Simulation summary

Formula  Case  Functional  Remark  Soft-mode frequency along a [cm-1]  Soft-mode frequency along b [cm-1]  Soft-mode frequency along c [cm-1]  Soft-mode share of the ionic permittivity along a  Soft-mode share of the ionic permittivity along b  Soft-mode share of the ionic permittivity along c
rutile-based superlattice of TiO2 and HfO2 layered parallel to the (100) plane  alternating 1 and 3 cation layers, zero stress, space group P2, axes of the ideal rutile cell  DFT-LDA  the same calculation in r2SCAN+rVV10 missed its lab check; undoped rutile TiO2 comes out much too soft  188  197  317  0.13  0.53  0.86
Sn-alloyed BaTiO3 perovskite with 1 Sn on the Ti sublattice per 8 formula units  R3m phase, no external stress, a ≤ b ≤ c in pseudocubic notation  r2SCAN+rVV10  this method missed its lab check; the cell is polar, so this may be a frozen ferroelectric's response  233  233  233  0.53  0.53  0.53
rs-MgO  biaxially strained (111) film, ε = +2%, space group R-3m, pseudo-cubic frame with a ≤ b ≤ c  DFT-LDA  the same calculation in r2SCAN+rVV10 missed its lab check; r2SCAN+rVV10 missed a lab check of how strain shifts anatase's soft mode  381  381  381  0.33  0.33  0.33
rutile-structured TiO2  (111) film biaxially strained by +1%, C2 structure, indexed on the parent rutile cell with a ≤ b  DFT (PBEsol)  the same calculation in r2SCAN+rVV10 missed its lab check; r2SCAN+rVV10 missed a lab check of how strain shifts anatase's soft mode; undoped rutile TiO2 comes out much too soft  77  77  71  0.18  0.18  0.65
anatase-structured TiO2–GeO2 ordered as a (001) superlattice  alternating layers 3 and 1 cation planes thick, no external stress, P-4m2 structure, ideal anatase setting with a ≤ b  DFT-LDA  the same calculation in r2SCAN+rVV10 missed its lab check  264  264  392  0.40  0.40  0.10
rutile-phase TiO2 containing 1 In and 1 V in place of Ti atoms per 8 formula units  space group P1, lowest-energy configuration sampled, fully relaxed at zero pressure, a ≤ b in the parent rutile frame  DFT-LDA  the same calculation in r2SCAN+rVV10 missed its lab check; the cell is polar, so this may be a frozen ferroelectric's response; undoped rutile TiO2 comes out much too soft  201  181  195  0.25  0.18  0.26
a (101) superlattice of rutile TiO2 and ZrO2  1 and 1 cation planes in turn, stress-free, space group Pc, the ideal rutile cell's axes  r2SCAN+rVV10  this method missed its lab check; the cell is polar, so this may be a frozen ferroelectric's response; undoped rutile TiO2 comes out much too soft  99  153  239  0.16  0.14  0.49
rutile-type TiO2 with 2 substitutional Al on the Ti sublattice and 1 vacancy on the O sublattice per 16-formula-unit cell  lowest-energy arrangement considered, +2% biaxial epitaxial strain, (100) film, SG P1, axes as in ideal rutile  r2SCAN+rVV10  this method missed its lab check; the rutile cell can't hold a distortion that may lower it; the cell is polar, so this may be a frozen ferroelectric's response; r2SCAN+rVV10 missed a lab check of how strain shifts anatase's soft mode; undoped rutile TiO2 comes out much too soft  85  85  103  0.19  0.36  0.26
TiO2 (rutile phase, 16-f.u. supercell, 1 Ti replaced with Hf)  stress-free, space group Fmm2, the ideal rutile cell's axes a ≤ b  DFT (PBEsol)  the same calculation in r2SCAN+rVV10 missed its lab check; functionals disagree on whether it's polar; the cell is polar, so this may be a frozen ferroelectric's response; undoped rutile TiO2 comes out much too soft  30  30  67  0.47  0.47  0.45
TiO2 (rutile phase, 8-f.u. supercell, 1 Ti replaced with Sn)  film of Cm symmetry, (110) orientation, epitaxially clamped to MoO2, axes of the rutile aristotype, a ≤ b convention  r2SCAN+rVV10  this method missed its lab check; the cell is polar, so this may be a frozen ferroelectric's response; r2SCAN+rVV10 missed a lab check of how strain shifts anatase's soft mode; undoped rutile TiO2 comes out much too soft  80  80  136  0.14  0.14  0.23
16-formula-unit anatase TiO2 cell containing 1 substitutional Sc_Ti and 1 interstitial H_i  stress-free Pm cell, most stable ordering found, in the frame of the ideal anatase cell with a ≤ b  DFT (PBEsol)  the same calculation in r2SCAN+rVV10 missed its lab check  246  234  312  0.33  0.44  0.28
Hf-alloyed SrTiO3 perovskite with 1 Hf on the Ti sublattice per 4 formula units  (110) film, +2% epitaxial strain, P1 structure, pseudocubic cell with a ≤ b  DFT (PBEsol)  the same calculation in r2SCAN+rVV10 missed its lab check; for one orientation of the dopants; the cell is polar, so this may be a frozen ferroelectric's response; r2SCAN+rVV10 missed a lab check of how strain shifts anatase's soft mode; omits the quantum motion that keeps real SrTiO3 non-polar  38  154  56  0.32  0.11  0.12
Ruddlesden-Popper Sr2TiO4 with Ti-site Sn substitution (x = 1/4 per formula unit)  P4/m, zero stress, ideal RP cell axes, a ≤ b  DFT (PBEsol)  the same calculation in r2SCAN+rVV10 missed its lab check  62  62  208  0.30  0.30  0.26
rutile TiO2  (101) film strained 50% of the way to the lattice of SnO2, space group P1, the ideal rutile cell's axes  r2SCAN+rVV10  this method missed its lab check; its symmetry isn't settled; r2SCAN+rVV10 missed a lab check of how strain shifts anatase's soft mode; undoped rutile TiO2 comes out much too soft  88  81  88  0.58  0.16  0.62
rutile-structured TiO2  (100) film strained 25% of the way to the lattice of MoO2, space group Pnnm, the ideal rutile cell's axes  DFT-LDA  the same calculation in r2SCAN+rVV10 missed its lab check; r2SCAN+rVV10 missed a lab check of how strain shifts anatase's soft mode; undoped rutile TiO2 comes out much too soft  140  128  144  0.97  0.97  1
anatase-type TiO2 containing 1 oxygen vacancy and 2 Ti-site Y for every 12 formula units  lowest-energy configuration found, zero stress, space group P1, axes of the ideal anatase cell with a ≤ b  r2SCAN+rVV10  this method missed its lab check; the cell is polar, so this may be a frozen ferroelectric's response  119  136  367  0.12  0.09  0.20
rutile-structured TiO2  (100) film strained 25% of the way to the lattice of WO2, space group C2, the ideal rutile cell's axes  DFT (PBEsol)  the same calculation in r2SCAN+rVV10 missed its lab check; its symmetry isn't settled; r2SCAN+rVV10 missed a lab check of how strain shifts anatase's soft mode; undoped rutile TiO2 comes out much too soft  120  98  105  0.92  0.21  1
a (001) superlattice of rutile TiO2 and HfO2  2 and 2 cation planes in turn, stress-free, space group I-4, the ideal rutile cell's axes a ≤ b  DFT (PBEsol)  the same calculation in r2SCAN+rVV10 missed its lab check; functionals give different space groups; undoped rutile TiO2 comes out much too soft  88  88  163  0.12  0.12  0.10
Ca-alloyed SrTiO3 perovskite with 4 Ca on the Sr sublattice per 8 formula units  one quasi-random cell, (001) film clamped to the lattice of SrRuO3, space group Pm, pseudocubic axes a ≤ b  DFT (PBEsol)  the same calculation in r2SCAN+rVV10 missed its lab check; the perovskite cell's tilts and polarity may come from its cation order; for one orientation of the dopants; the cell is polar, so this may be a frozen ferroelectric's response; r2SCAN+rVV10 missed a lab check of how strain shifts anatase's soft mode; omits the quantum motion that keeps real SrTiO3 non-polar  179  66  100  0.13  0.53  0.32
Ruddlesden-Popper-type Ca3Zr2O7  (001) film at +2% biaxial strain, space group Cmc21, the ideal Ruddlesden-Popper cell's axes a ≤ b  DFT-LDA  the same calculation in r2SCAN+rVV10 missed its lab check; r2SCAN+rVV10 missed a lab check of how strain shifts anatase's soft mode  179  179  84  0.19  0.19  0.21
La-substituted CaTiO3 perovskite (2 La replacing Ca, 1 Ca vacancy, 8-f.u. cell)  lowest arrangement found, stress-free, space group Pmm2, pseudocubic axes a ≤ b ≤ c  DFT-LDA  the same calculation in r2SCAN+rVV10 missed its lab check; the perovskite cell's tilts and polarity may come from its cation order; the cell is polar, so this may be a frozen ferroelectric's response  57  120  86  0.37  0.19  0.33
Zr-substituted anatase TiO2 (6 Zr on Ti sites per 8 formula units)  single stress-free SQS cell, P-1, axes as in undistorted anatase, a ≤ b  DFT-LDA  the same calculation in r2SCAN+rVV10 missed its lab check  255  149  329  0.45  0.13  0.28
C-alloyed SrTiO3 perovskite with 1 C on the Ti sublattice per 8 formula units  stress-free, space group P1, pseudocubic axes a ≤ b ≤ c  DFT-LDA  the same calculation in r2SCAN+rVV10 missed its lab check; the cell is polar, so this may be a frozen ferroelectric's response; omits the quantum motion that keeps real SrTiO3 non-polar  151  107  109  0.16  0.12  0.13
Ruddlesden-Popper-type Sr2TiO4  (001) epilayer, biaxial strain -1%, SG I4/mmm, ideal R-P axes, a ≤ b  DFT (PBEsol)  the same calculation in r2SCAN+rVV10 missed its lab check; r2SCAN+rVV10 missed a lab check of how strain shifts anatase's soft mode  149  149  211  0.62  0.62  0.33